Computed values

Fe2Pt2PdMn2Ni in C2/m; GGA-PBEsol; net magnetic moment μ 1.71 μB/atom
Co₂FeHf₃ in P3̄m1, no. 164; BEEF-vdW; net magnetic moment μ 0.33 μB/atom
Ir₂MnGe in Fm3̄m, no. 225; HSE; net magnetic moment μ 1.25 μB/atom
VS₂ in R3m, no. 160, at a pressure of 0.5 GPa; r²SCAN+D3(BJ); net magnetic moment μ 0.32 μB/atom
Mg₃Co₂ in P3̄m1, no. 164, with the lattice vectors of Co₂In₃; GGA-PBEsol; net magnetic moment μ 0.40 μB/atom
Fe₂TeS₆ in P4₂/mnm, no. 136, at a pressure of 5 GPa; DFT-LDA; net magnetic moment μ 0.33 μB/atom
CrLiTl₂H₆ in P3̄m1, no. 164; mTASK; net magnetic moment μ 0.30 μB/atom
cubic WNiSr₂O₆ in Fm3̄m, no. 225; MS2; net magnetic moment μ 0.20 μB/atom